Relaxed structures from a DFT study of the reaction N2H4 → NHNH2* + H* (dissociative adsorption) on bare anatase TiO2(101)

They can include metastable forms, forms that only their symmetry keeps from distorting, and reference structures, such as a clean host or a free molecule. Many lattices were held, and may come from another functional. Learned potentials proposed many of the starting structures, and made any amorphous part.

A slab (4 H, 2 N, 96 O and 48 Ti atoms), relaxed in r2SCAN+rVV10 with the first 36 atoms held:
150
Lattice="11.3252 0 0 0 10.2475 0 0 0 27.5" pbc="T T F"
O 3.773 1.525 6
O 7.548 1.525 6
O 11.323 1.525 6
O 1.885 6.649 6
O 5.661 6.649 6
O 9.436 6.649 6
O 1.886 3.627 6.66
O 5.661 3.627 6.66
O 9.436 3.627 6.66
O 3.773 8.751 6.66
O 7.548 8.751 6.66
O 11.323 8.751 6.66
Ti 3.774 3.12 6.878
Ti 7.549 3.12 6.878
Ti 11.324 3.12 6.878
Ti 1.886 8.243 6.878
Ti 5.661 8.243 6.878
Ti 9.436 8.243 6.878
Ti 3.773 0.345 7.408
Ti 7.548 0.345 7.408
Ti 11.323 0.345 7.408
O 3.773 5.083 7.402
O 7.548 5.083 7.402
O 11.323 5.083 7.402
Ti 1.885 5.469 7.408
Ti 5.66 5.469 7.408
Ti 9.435 5.469 7.408
O 1.886 10.207 7.402
O 5.661 10.207 7.402
O 9.436 10.207 7.402
O 3.773 2.171 8.378
O 7.549 2.171 8.378
O 11.324 2.171 8.378
O 1.886 7.295 8.378
O 5.661 7.295 8.378
O 9.436 7.295 8.378
O 5.66 5.046 9.45
O 9.436 5.044 9.444
O 0.001 10.162 9.448
O 7.545 10.162 9.449
O 1.886 5.045 9.45
O 3.773 10.156 9.466
Ti 3.773 1.643 10.321
Ti 7.548 1.671 10.32
Ti 11.323 1.671 10.32
Ti 1.889 6.799 10.317
Ti 5.657 6.799 10.317
Ti 9.436 6.8 10.319
O 1.888 2.067 10.37
O 5.658 2.066 10.37
O 9.436 2.068 10.363
O -0.001 7.197 10.372
O 3.773 7.194 10.378
O 7.547 7.197 10.371
O 3.773 3.565 10.931
O 7.547 3.565 10.931
O 11.324 3.566 10.932
O 9.436 8.69 10.949
Ti 1.893 3.942 10.982
Ti 5.653 3.943 10.982
Ti 9.436 3.948 10.976
O 1.888 8.688 10.953
O 5.658 8.688 10.953
Ti 0 9.08 10.991
Ti 3.773 9.069 11.044
Ti 7.547 9.079 10.991
O 7.55 0.615 11.839
O 11.321 0.615 11.839
O 1.894 5.739 11.847
O 5.652 5.739 11.847
O 9.435 5.73 11.834
O 3.773 0.602 11.856
O 1.888 3.534 12.943
O 5.658 3.534 12.943
O 9.434 3.531 12.945
O 3.773 8.636 13.024
O 0.018 8.666 12.959
O 7.528 8.665 12.959
Ti 3.772 0.133 13.835
Ti 7.547 0.197 13.816
Ti 11.322 0.196 13.816
Ti 1.895 5.334 13.785
Ti 5.652 5.334 13.786
Ti 9.436 5.32 13.794
O 1.89 0.568 13.853
O 5.654 0.568 13.852
O 9.435 0.575 13.854
O 0.005 5.703 13.865
O 3.773 5.713 13.895
O 7.541 5.704 13.865
O 9.435 7.213 14.349
O -0.001 2.074 14.42
O 3.772 2.069 14.417
O 7.545 2.074 14.421
Ti 1.9 2.453 14.45
Ti 5.644 2.452 14.45
Ti 9.435 2.476 14.468
O 1.885 7.186 14.491
O 5.661 7.187 14.491
Ti 7.55 7.601 14.474
Ti 11.321 7.601 14.474
Ti 3.773 7.575 14.657
O 1.908 4.211 15.325
O 5.638 4.212 15.325
O 9.436 4.227 15.333
O 0.014 9.373 15.355
O 3.771 9.366 15.413
O 7.53 9.372 15.355
O 1.894 1.976 16.41
O 5.646 1.976 16.409
O 9.436 1.968 16.421
O 7.675 7.152 16.397
O 11.195 7.152 16.396
O 3.774 7.133 16.575
Ti 1.873 3.856 17.281
Ti 5.673 3.856 17.282
Ti 9.435 3.78 17.381
O 7.563 4.17 17.357
O 11.306 4.169 17.358
Ti 0.009 8.952 17.397
Ti 7.534 8.952 17.396
O 1.894 9.331 17.446
O 5.649 9.33 17.446
O 9.435 9.334 17.424
O 3.772 4.222 17.476
Ti 3.771 8.879 17.471
Ti 9.434 1.026 17.924
Ti 1.904 1.074 17.935
Ti 5.638 1.074 17.934
O 1.812 5.712 17.888
O 5.732 5.712 17.893
Ti 7.584 6.163 17.859
Ti 11.286 6.161 17.857
O 0.005 0.545 18.157
O 7.536 0.545 18.153
O 3.771 0.558 18.197
O 9.435 5.613 18.17
Ti 3.772 6.097 18.225
O 9.433 2.623 18.808
O 1.9 2.694 18.787
O 5.646 2.694 18.787
O 0.022 7.735 18.785
O 7.524 7.737 18.785
O 3.768 7.77 18.959
H 2.664 4.233 20.068
H 4.865 4.229 20.067
N 3.055 5.177 20.143
N 4.479 5.174 20.146
H 2.657 5.709 20.907
H 4.875 5.696 20.919

A slab (4 H, 2 N, 96 O and 48 Ti atoms), relaxed in r2SCAN+rVV10 with the first 36 atoms held:
150
Lattice="11.3252 0 0 0 10.2475 0 0 0 27.5" pbc="T T F"
O 3.773 1.525 6
O 7.548 1.525 6
O 11.323 1.525 6
O 1.885 6.649 6
O 5.661 6.649 6
O 9.436 6.649 6
O 1.886 3.627 6.66
O 5.661 3.627 6.66
O 9.436 3.627 6.66
O 3.773 8.751 6.66
O 7.548 8.751 6.66
O 11.323 8.751 6.66
Ti 3.774 3.12 6.878
Ti 7.549 3.12 6.878
Ti 11.324 3.12 6.878
Ti 1.886 8.243 6.878
Ti 5.661 8.243 6.878
Ti 9.436 8.243 6.878
Ti 3.773 0.345 7.408
Ti 7.548 0.345 7.408
Ti 11.323 0.345 7.408
O 3.773 5.083 7.402
O 7.548 5.083 7.402
O 11.323 5.083 7.402
Ti 1.885 5.469 7.408
Ti 5.66 5.469 7.408
Ti 9.435 5.469 7.408
O 1.886 10.207 7.402
O 5.661 10.207 7.402
O 9.436 10.207 7.402
O 3.773 2.171 8.378
O 7.549 2.171 8.378
O 11.324 2.171 8.378
O 1.886 7.295 8.378
O 5.661 7.295 8.378
O 9.436 7.295 8.378
O 9.436 5.043 9.446
O 1.885 5.045 9.452
O 5.661 5.046 9.451
O 0 10.162 9.451
O 3.775 10.158 9.471
O 7.547 10.162 9.453
Ti 3.777 1.63 10.316
Ti 7.545 1.671 10.322
Ti 11.322 1.673 10.321
Ti 1.892 6.807 10.307
Ti 5.66 6.798 10.32
Ti 9.436 6.8 10.319
O 1.888 2.068 10.37
O 5.659 2.066 10.372
O 9.436 2.069 10.366
O 0.001 7.196 10.372
O 3.773 7.195 10.381
O 7.549 7.197 10.374
O 0 3.564 10.937
O 3.773 3.568 10.933
O 7.547 3.565 10.935
Ti 1.898 3.935 10.978
Ti 5.65 3.945 10.985
Ti 9.435 3.948 10.978
O 1.887 8.689 10.953
O 5.662 8.688 10.958
O 9.437 8.689 10.953
Ti 0 9.079 10.992
Ti 7.547 9.08 10.996
Ti 3.776 9.061 11.076
O 7.55 0.614 11.844
O 11.324 0.614 11.842
O 1.899 5.742 11.846
O 5.654 5.739 11.847
O 9.439 5.733 11.838
O 3.771 0.613 11.861
O 5.655 3.536 12.948
O 9.433 3.533 12.946
O 1.89 3.539 12.951
O 3.774 8.649 13.015
O 0.014 8.662 12.964
O 7.538 8.663 12.969
Ti 3.78 0.124 13.827
Ti 7.544 0.196 13.821
Ti 11.316 0.198 13.815
Ti 5.658 5.332 13.796
Ti 9.439 5.326 13.795
Ti 1.902 5.364 13.751
O 1.889 0.575 13.866
O 5.658 0.573 13.858
O 9.435 0.576 13.858
O 0.008 5.714 13.86
O 3.775 5.709 13.905
O 7.549 5.708 13.865
O -0.001 2.075 14.421
O 3.771 2.076 14.435
O 7.548 2.074 14.428
Ti 1.903 2.445 14.445
O 9.437 7.209 14.394
Ti 5.645 2.464 14.46
Ti 9.434 2.48 14.466
O 1.888 7.194 14.488
O 5.666 7.192 14.477
Ti 7.55 7.602 14.49
Ti 11.323 7.604 14.485
Ti 3.783 7.556 14.722
O 1.897 4.237 15.329
O 5.664 4.221 15.331
O 9.451 4.229 15.332
O 3.783 9.378 15.407
O 7.54 9.367 15.366
O 11.324 9.371 15.357
O 1.868 2.007 16.436
O 5.656 1.978 16.412
O 9.442 1.975 16.424
O 7.613 7.133 16.425
O 11.23 7.144 16.42
O 3.798 7.146 16.567
Ti 1.924 3.982 17.208
Ti 5.683 3.85 17.321
O 7.579 4.192 17.333
Ti 9.453 3.796 17.372
O 11.322 4.196 17.354
O 3.788 4.258 17.396
Ti 3.789 8.857 17.447
Ti 7.533 8.946 17.407
Ti 11.308 8.952 17.395
O 9.442 9.339 17.424
O 1.89 9.378 17.386
O 5.657 9.326 17.456
Ti 1.911 1 17.876
Ti 9.433 1.043 17.93
Ti 5.644 1.071 17.928
Ti 7.587 6.156 17.907
Ti 11.292 6.169 17.9
O 1.822 5.712 17.993
O 5.752 5.649 18.092
O 7.545 0.548 18.152
O 0.019 0.558 18.166
O 3.764 0.576 18.183
O 9.442 5.622 18.2
Ti 3.826 6.069 18.449
O 9.443 2.637 18.805
O 1.958 2.722 18.845
O 5.656 2.681 18.783
O 0.024 7.767 18.797
O 7.551 7.754 18.805
O 3.715 7.841 18.953
H 2.545 3.125 19.511
N 3.19 5.154 20.104
N 4.459 5.663 20.44
H 2.465 5.647 20.622
H 5.136 4.939 20.652
H 4.496 6.458 21.069

A slab (4 H, 2 N, 96 O and 48 Ti atoms), relaxed in r2SCAN+rVV10 with the first 36 atoms held:
150
Lattice="11.3252 0 0 0 10.2475 0 0 0 27.5" pbc="T T F"
O 3.773 1.525 6
O 7.548 1.525 6
O 11.323 1.525 6
O 1.885 6.649 6
O 5.661 6.649 6
O 9.436 6.649 6
O 1.886 3.627 6.66
O 5.661 3.627 6.66
O 9.436 3.627 6.66
O 3.773 8.751 6.66
O 7.548 8.751 6.66
O 11.323 8.751 6.66
Ti 3.774 3.12 6.878
Ti 7.549 3.12 6.878
Ti 11.324 3.12 6.878
Ti 1.886 8.243 6.878
Ti 5.661 8.243 6.878
Ti 9.436 8.243 6.878
Ti 3.773 0.345 7.408
Ti 7.548 0.345 7.408
Ti 11.323 0.345 7.408
O 3.773 5.083 7.402
O 7.548 5.083 7.402
O 11.323 5.083 7.402
Ti 1.885 5.469 7.408
Ti 5.66 5.469 7.408
Ti 9.435 5.469 7.408
O 1.886 10.207 7.402
O 5.661 10.207 7.402
O 9.436 10.207 7.402
O 3.773 2.171 8.378
O 7.549 2.171 8.378
O 11.324 2.171 8.378
O 1.886 7.295 8.378
O 5.661 7.295 8.378
O 9.436 7.295 8.378
O 1.886 5.042 9.449
O 5.663 5.043 9.45
O 9.436 5.041 9.448
O 0 10.162 9.452
O 3.773 10.158 9.46
O 7.548 10.162 9.452
Ti -0.001 1.667 10.322
Ti 3.774 1.655 10.321
Ti 7.549 1.669 10.322
Ti 1.89 6.797 10.319
Ti 5.66 6.796 10.32
Ti 9.438 6.795 10.321
O 1.887 2.066 10.37
O 5.661 2.066 10.37
O 9.437 2.068 10.369
O 0 7.195 10.371
O 3.774 7.195 10.373
O 7.548 7.195 10.37
O 0 3.564 10.938
O 3.774 3.564 10.934
O 7.549 3.564 10.937
O 9.436 8.688 10.948
Ti 1.89 3.946 10.983
Ti 5.658 3.946 10.984
Ti 9.437 3.949 10.984
O 1.886 8.687 10.953
O 5.66 8.688 10.952
Ti 3.772 9.072 11.022
Ti 7.547 9.075 10.992
Ti 11.323 9.075 10.993
O 7.552 0.609 11.845
O 11.322 0.608 11.845
O 1.891 5.733 11.844
O 5.658 5.733 11.844
O 9.436 5.732 11.84
O 3.775 0.607 11.85
O 1.89 3.527 12.949
O 5.659 3.527 12.95
O 9.436 3.527 12.954
O 3.775 8.645 12.993
O 0.001 8.652 12.966
O 7.547 8.651 12.964
Ti 3.773 0.158 13.824
Ti 7.547 0.189 13.816
Ti 11.323 0.186 13.818
Ti 1.891 5.319 13.798
Ti 5.662 5.32 13.799
Ti 9.438 5.313 13.806
O 1.887 0.568 13.861
O 5.661 0.568 13.86
O 9.437 0.569 13.863
O 0 5.702 13.856
O 3.775 5.697 13.882
O 7.549 5.703 13.855
O 3.774 2.07 14.43
O 7.549 2.066 14.427
O 11.324 2.068 14.425
O 9.438 7.193 14.43
Ti 1.89 2.461 14.464
Ti 5.652 2.462 14.464
Ti 9.435 2.468 14.474
O 1.887 7.187 14.454
O 5.663 7.186 14.46
Ti 7.55 7.594 14.484
Ti 11.323 7.592 14.486
Ti 3.773 7.576 14.573
O 1.875 4.217 15.334
O 5.673 4.217 15.335
O 9.435 4.223 15.342
O 0 9.351 15.36
O 3.777 9.363 15.379
O 7.548 9.351 15.358
O 1.88 1.971 16.42
O 5.666 1.973 16.422
O 9.439 1.971 16.428
O 7.573 7.108 16.429
O 11.309 7.106 16.432
O 3.767 7.119 16.493
Ti 1.887 3.823 17.337
Ti 5.658 3.823 17.339
O 3.774 4.222 17.331
Ti 9.437 3.797 17.383
O 7.554 4.193 17.367
O 11.319 4.192 17.365
Ti 0.007 8.936 17.403
Ti 3.776 8.898 17.418
Ti 7.543 8.937 17.401
O 1.891 9.324 17.418
O 5.662 9.327 17.412
O 9.437 9.323 17.409
Ti 1.9 1.045 17.929
Ti 5.651 1.045 17.929
Ti 9.438 1.028 17.93
Ti 7.565 6.151 17.916
Ti 11.314 6.15 17.922
O 1.859 5.641 18.146
O 5.687 5.645 18.138
Ti 3.779 6.117 18.087
O 0.006 0.535 18.161
O 3.777 0.54 18.161
O 7.545 0.534 18.16
O 9.437 5.636 18.168
O 9.435 2.632 18.802
O 1.933 2.665 18.788
O 5.631 2.666 18.792
O 0.003 7.748 18.807
O 7.54 7.745 18.806
O 3.791 7.776 18.867
H 3.287 4.21 20.004
N 3.674 5.15 20.113
H 5.413 4.296 20.524
H 2.98 5.658 20.661
H 5.364 5.882 20.849
N 4.844 5.015 20.972

A slab (4 H, 2 N, 96 O and 48 Ti atoms), relaxed in r2SCAN+rVV10 with the first 36 atoms held:
150
Lattice="11.3252 0 0 0 10.2475 0 0 0 27.5" pbc="T T F"
O 3.773 1.525 6
O 7.548 1.525 6
O 11.323 1.525 6
O 1.885 6.649 6
O 5.661 6.649 6
O 9.436 6.649 6
O 1.886 3.627 6.66
O 5.661 3.627 6.66
O 9.436 3.627 6.66
O 3.773 8.751 6.66
O 7.548 8.751 6.66
O 11.323 8.751 6.66
Ti 3.774 3.12 6.878
Ti 7.549 3.12 6.878
Ti 11.324 3.12 6.878
Ti 1.886 8.243 6.878
Ti 5.661 8.243 6.878
Ti 9.436 8.243 6.878
Ti 3.773 0.345 7.408
Ti 7.548 0.345 7.408
Ti 11.323 0.345 7.408
O 3.773 5.083 7.402
O 7.548 5.083 7.402
O 11.323 5.083 7.402
Ti 1.885 5.469 7.408
Ti 5.66 5.469 7.408
Ti 9.435 5.469 7.408
O 1.886 10.207 7.402
O 5.661 10.207 7.402
O 9.436 10.207 7.402
O 3.773 2.171 8.378
O 7.549 2.171 8.378
O 11.324 2.171 8.378
O 1.886 7.295 8.378
O 5.661 7.295 8.378
O 9.436 7.295 8.378
O -0.001 10.166 9.45
O 3.774 10.165 9.449
O 1.886 5.038 9.451
O 5.662 5.038 9.452
O 9.436 5.035 9.458
O 7.549 10.166 9.45
Ti 3.774 1.672 10.322
Ti 7.55 1.672 10.321
Ti 11.323 1.671 10.32
Ti 1.888 6.793 10.321
Ti 5.662 6.793 10.323
Ti 9.437 6.78 10.321
O 1.886 2.071 10.371
O 5.662 2.071 10.37
O 9.437 2.07 10.374
O 3.774 7.192 10.369
O 7.549 7.191 10.369
O 11.324 7.191 10.37
O 3.774 3.564 10.949
O 1.886 8.687 10.939
O 5.662 8.688 10.939
O 9.436 8.688 10.936
O 7.549 3.563 10.952
O 11.324 3.564 10.951
Ti 9.436 3.947 11.016
Ti 1.886 3.952 10.992
Ti 5.662 3.952 10.993
Ti 3.773 9.074 10.985
Ti 7.551 9.071 10.985
Ti 11.319 9.07 10.984
O 3.774 0.608 11.842
O 7.553 0.609 11.844
O 11.321 0.61 11.845
O 1.889 5.731 11.843
O 5.66 5.732 11.845
O 9.435 5.73 11.848
O 11.322 8.652 12.948
O 1.881 3.526 12.966
O 5.665 3.528 12.965
O 9.437 3.52 12.988
O 3.776 8.651 12.955
O 7.552 8.65 12.952
Ti 3.772 0.187 13.809
Ti 7.549 0.194 13.804
Ti 11.32 0.196 13.801
Ti 1.889 5.309 13.815
Ti 5.665 5.311 13.817
Ti 9.437 5.287 13.822
O 1.885 0.578 13.86
O 5.661 0.575 13.86
O 9.437 0.576 13.878
O -0.001 5.693 13.855
O 3.775 5.692 13.862
O 7.55 5.692 13.86
O 3.775 2.07 14.427
O 7.547 2.064 14.448
O 1.888 7.19 14.424
O 5.662 7.19 14.431
O 9.437 7.192 14.43
O -0.001 2.062 14.467
Ti 1.885 2.469 14.49
Ti 5.658 2.469 14.486
Ti 3.774 7.591 14.476
Ti 7.554 7.589 14.469
Ti 11.319 7.583 14.461
Ti 9.433 2.458 14.557
O 0.006 9.337 15.334
O 3.772 9.344 15.345
O 7.542 9.34 15.34
O 1.883 4.228 15.358
O 5.664 4.224 15.359
O 9.438 4.238 15.372
O 1.931 1.984 16.436
O 5.649 1.978 16.432
O 0.01 7.093 16.414
O 3.772 7.091 16.429
O 7.548 7.093 16.422
O 9.41 1.995 16.484
Ti 0.003 8.946 17.336
O 9.429 9.335 17.35
Ti 1.881 3.809 17.4
Ti 5.668 3.805 17.402
Ti 9.441 3.778 17.415
O 3.773 4.194 17.41
O 7.551 4.193 17.417
O 11.324 4.201 17.403
Ti 3.774 8.917 17.388
Ti 7.546 8.933 17.361
O 1.894 9.309 17.378
O 5.657 9.312 17.367
Ti 1.896 1.028 17.928
Ti 5.649 1.022 17.924
Ti 3.774 6.147 17.929
Ti 7.559 6.157 17.926
Ti 11.316 6.168 17.924
Ti 9.434 0.988 18.045
O 0.019 0.538 18.055
O 3.777 0.508 18.172
O 7.523 0.51 18.163
O 5.666 5.649 18.159
O 1.882 5.655 18.162
O 9.438 5.657 18.162
O 1.866 2.625 18.81
O 5.664 2.62 18.809
O 3.782 7.748 18.805
O 7.574 7.768 18.796
O 11.281 7.784 18.783
O 9.463 2.65 18.857
H 9.822 9.387 20.05
N 9.573 0.126 20.134
H 8.649 0.181 20.562
H 10.559 1.76 20.659
N 10.591 0.775 20.914
H 10.366 0.697 21.902

A slab (4 H, 2 N, 96 O and 48 Ti atoms), relaxed in r2SCAN+rVV10 with the first 36 atoms held:
150
Lattice="11.3252 0 0 0 10.2475 0 0 0 27.5" pbc="T T F"
O 3.773 1.525 6
O 7.548 1.525 6
O 11.323 1.525 6
O 1.885 6.649 6
O 5.661 6.649 6
O 9.436 6.649 6
O 1.886 3.627 6.66
O 5.661 3.627 6.66
O 9.436 3.627 6.66
O 3.773 8.751 6.66
O 7.548 8.751 6.66
O 11.323 8.751 6.66
Ti 3.774 3.12 6.878
Ti 7.549 3.12 6.878
Ti 11.324 3.12 6.878
Ti 1.886 8.243 6.878
Ti 5.661 8.243 6.878
Ti 9.436 8.243 6.878
Ti 3.773 0.345 7.408
Ti 7.548 0.345 7.408
Ti 11.323 0.345 7.408
O 3.773 5.083 7.402
O 7.548 5.083 7.402
O 11.323 5.083 7.402
Ti 1.885 5.469 7.408
Ti 5.66 5.469 7.408
Ti 9.435 5.469 7.408
O 1.886 10.207 7.402
O 5.661 10.207 7.402
O 9.436 10.207 7.402
O 3.773 2.171 8.378
O 7.549 2.171 8.378
O 11.324 2.171 8.378
O 1.886 7.295 8.378
O 5.661 7.295 8.378
O 9.436 7.295 8.378
O 1.886 5.042 9.449
O 5.662 5.043 9.449
O 9.436 5.041 9.449
O 0 10.162 9.452
O 3.773 10.158 9.46
O 7.548 10.161 9.452
Ti -0.001 1.668 10.322
Ti 3.774 1.654 10.321
Ti 7.549 1.668 10.322
Ti 1.889 6.797 10.319
Ti 5.66 6.797 10.319
Ti 9.438 6.795 10.321
O 1.887 2.066 10.371
O 5.661 2.066 10.37
O 9.437 2.068 10.37
O -0.001 7.195 10.37
O 3.774 7.195 10.373
O 7.548 7.196 10.369
O -0.001 3.564 10.938
O 3.774 3.564 10.935
O 7.549 3.564 10.937
O 9.436 8.688 10.949
Ti 1.89 3.947 10.984
Ti 5.658 3.946 10.983
Ti 9.437 3.949 10.985
O 1.886 8.686 10.954
O 5.661 8.687 10.954
Ti 3.773 9.071 11.022
Ti 7.547 9.074 10.994
Ti 11.323 9.075 10.993
O 7.551 0.608 11.845
O 11.323 0.608 11.845
O 1.891 5.734 11.843
O 5.657 5.734 11.843
O 9.436 5.733 11.84
O 3.774 0.606 11.851
O 1.889 3.53 12.95
O 5.659 3.53 12.947
O 9.435 3.529 12.953
O 3.775 8.643 12.994
O 7.546 8.65 12.966
O 0.002 8.652 12.966
Ti 3.772 0.158 13.823
Ti 7.548 0.187 13.816
Ti 11.323 0.188 13.818
Ti 1.89 5.322 13.798
Ti 5.661 5.323 13.797
Ti 9.437 5.316 13.806
O 1.887 0.568 13.862
O 5.66 0.568 13.86
O 9.437 0.571 13.863
O 0 5.706 13.856
O 3.774 5.7 13.879
O 7.548 5.704 13.856
O 3.773 2.07 14.425
O 7.549 2.067 14.425
O 11.324 2.069 14.424
O 9.437 7.194 14.435
Ti 1.891 2.462 14.464
Ti 5.652 2.461 14.46
Ti 9.434 2.47 14.474
O 1.887 7.187 14.462
O 5.662 7.186 14.461
Ti 7.55 7.594 14.491
Ti 11.323 7.594 14.488
Ti 3.774 7.578 14.575
O 1.878 4.22 15.335
O 5.67 4.218 15.333
O 9.436 4.225 15.34
O 0.002 9.354 15.359
O 3.774 9.359 15.378
O 7.547 9.351 15.359
O 1.883 1.977 16.42
O 5.659 1.974 16.414
O 9.439 1.977 16.426
O 7.566 7.106 16.438
O 11.305 7.112 16.433
O 3.777 7.113 16.501
Ti 1.887 3.832 17.337
Ti 5.661 3.826 17.33
O 3.775 4.224 17.343
Ti 9.434 3.805 17.383
O 7.553 4.202 17.362
O 11.317 4.2 17.363
Ti 0.005 8.941 17.403
Ti 3.771 8.903 17.42
Ti 7.544 8.94 17.401
O 1.889 9.333 17.413
O 5.66 9.327 17.413
O 9.439 9.329 17.405
Ti 5.651 1.044 17.921
Ti 9.437 1.034 17.927
Ti 1.898 1.052 17.929
Ti 7.561 6.159 17.937
Ti 11.312 6.156 17.923
O 1.859 5.65 18.14
O 5.684 5.642 18.144
Ti 3.79 6.124 18.092
O 0.005 0.54 18.161
O 3.775 0.546 18.163
O 7.546 0.538 18.153
O 9.435 5.64 18.174
O 9.433 2.637 18.8
O 1.921 2.672 18.79
O 5.649 2.663 18.782
O 0.005 7.754 18.808
O 7.551 7.76 18.809
O 3.771 7.785 18.867
H 2.972 4.384 20.059
N 3.615 5.175 20.154
H 5.324 4.184 20.283
H 3.141 5.904 20.682
N 4.807 4.822 20.886
H 4.531 4.277 21.7

A slab (4 H, 2 N, 96 O and 48 Ti atoms), relaxed in r2SCAN+rVV10 with the first 36 atoms held:
150
Lattice="11.3252 0 0 0 10.2475 0 0 0 27.5" pbc="T T F"
O 3.773 1.525 6
O 7.548 1.525 6
O 11.323 1.525 6
O 1.886 6.649 6
O 5.661 6.649 6
O 9.436 6.649 6
O 1.886 3.627 6.66
O 5.661 3.627 6.66
O 9.436 3.627 6.66
O 3.773 8.751 6.66
O 7.548 8.751 6.66
O 11.323 8.751 6.66
Ti 3.774 3.12 6.878
Ti 7.549 3.12 6.878
Ti 11.324 3.12 6.878
Ti 1.886 8.243 6.878
Ti 5.661 8.243 6.878
Ti 9.436 8.243 6.878
Ti 3.773 0.345 7.408
Ti 7.548 0.345 7.408
Ti 11.323 0.345 7.408
O 3.773 5.083 7.402
O 7.548 5.083 7.402
O 11.324 5.083 7.402
Ti 1.885 5.469 7.408
Ti 5.66 5.469 7.408
Ti 9.435 5.469 7.408
O 1.886 10.207 7.402
O 5.661 10.207 7.402
O 9.436 10.207 7.402
O 3.774 2.171 8.378
O 7.549 2.171 8.378
O 11.324 2.171 8.378
O 1.886 7.295 8.378
O 5.661 7.295 8.378
O 9.436 7.295 8.378
O 7.549 10.165 9.449
O 1.887 5.035 9.457
O 5.66 5.039 9.451
O 9.438 5.038 9.451
O -0.001 10.166 9.451
O 3.773 10.165 9.451
Ti 0.001 1.672 10.321
Ti 3.773 1.673 10.321
Ti 7.549 1.672 10.32
Ti 1.888 6.78 10.319
Ti 5.661 6.794 10.322
Ti 9.438 6.794 10.322
O 1.887 2.071 10.372
O 5.662 2.071 10.368
O 9.437 2.071 10.37
O 0 7.192 10.369
O 3.773 7.192 10.369
O 7.549 7.194 10.366
O 7.549 3.564 10.948
O 1.886 8.687 10.941
O 5.661 8.688 10.941
O 9.437 8.688 10.941
O -0.001 3.563 10.952
O 3.774 3.563 10.952
Ti 1.886 3.947 11.017
Ti 5.661 3.952 10.99
Ti 9.438 3.952 10.99
Ti 0.002 9.072 10.986
Ti 3.769 9.073 10.986
Ti 7.548 9.073 10.984
O 0.004 0.61 11.845
O 3.77 0.611 11.845
O 7.55 0.609 11.841
O 1.886 5.73 11.846
O 5.663 5.732 11.843
O 9.435 5.732 11.843
O 1.887 3.52 12.988
O 5.658 3.528 12.963
O 9.44 3.527 12.964
O 0 8.654 12.954
O 3.774 8.654 12.954
O 7.55 8.651 12.953
Ti 0.003 0.195 13.805
Ti 3.769 0.194 13.805
Ti 7.548 0.192 13.805
Ti 1.888 5.284 13.817
Ti 5.664 5.312 13.815
Ti 9.438 5.311 13.816
O 1.887 0.576 13.878
O 5.66 0.577 13.858
O 9.439 0.578 13.858
O 0 5.695 13.855
O 3.775 5.695 13.855
O 7.55 5.695 13.857
O 7.549 2.069 14.431
O 1.887 7.193 14.428
O 5.662 7.19 14.432
O 9.438 7.19 14.431
O 0 2.064 14.459
O 3.774 2.064 14.459
Ti 5.659 2.47 14.484
Ti 9.436 2.468 14.484
Ti 0.006 7.585 14.466
Ti 3.767 7.583 14.466
Ti 7.55 7.594 14.472
Ti 1.885 2.459 14.571
O 0 9.343 15.344
O 3.773 9.343 15.345
O 7.55 9.345 15.341
O 1.887 4.242 15.367
O 5.661 4.226 15.356
O 9.438 4.227 15.356
O 5.68 1.98 16.432
O 9.42 1.98 16.431
O 0.002 7.096 16.419
O 3.773 7.096 16.419
O 7.55 7.094 16.425
O 1.886 1.996 16.497
Ti 1.888 3.777 17.418
Ti 5.658 3.809 17.397
Ti 9.442 3.81 17.398
O 3.777 4.202 17.403
O 7.55 4.194 17.401
O 11.322 4.203 17.403
Ti 3.782 8.942 17.351
Ti 7.549 8.918 17.381
Ti 11.317 8.942 17.351
O 1.887 9.339 17.389
O 5.668 9.317 17.362
O 9.431 9.317 17.361
Ti 5.676 1.028 17.924
Ti 9.422 1.027 17.923
Ti 7.55 6.149 17.926
Ti 0.009 6.156 17.92
Ti 3.766 6.157 17.92
Ti 1.887 0.987 18.083
O 3.803 0.512 18.157
O 7.549 0.51 18.17
O 11.296 0.513 18.157
O 1.887 5.669 18.161
O 5.661 5.651 18.155
O 9.438 5.651 18.156
O 5.655 2.623 18.807
O 9.443 2.623 18.806
O 3.778 7.771 18.791
O 7.55 7.753 18.798
O 11.323 7.771 18.79
O 1.888 2.683 18.856
N 1.884 0.422 20.231
H 1.097 8.841 20.259
H 2.698 8.852 20.264
H 1.074 0.875 20.652
H 2.685 0.886 20.657
N 1.893 9.293 20.713
